Simulation summary

With DFT (PBEsol), we obtain for cubic NbCoSi [F-43m] (uniaxial [111] strain of +1.5%) a strain energy of 2.666 meV/atom and a uniaxial tensile stress (negative in compression) of 4.185 GPa.